Computed values

Task: estimate the r2SCAN+rVV10 result for bis(ethylcyclopentadienyl)ruthenium adsorbed on a full inhibitor layer of HCOOH (bound by HCOOH + OH* → CHO2* + H2O; 4.1 per nm²), less one molecule per cell, on amorphous SiO2 surface bearing 4.1 OH groups per nm² (supercell area of 1.45 nm²) (remark: one patch of a glass that a learned potential made; the slab has a lower form).
Answer: d_min(H_molecule–O_inhibitor) 2.23 Å, precursor Ru height relative to the top of the undisturbed layer (highest heavy atom) 0.8 Å and sum of the Bader net atomic charges over the adsorbed molecule 0.04 e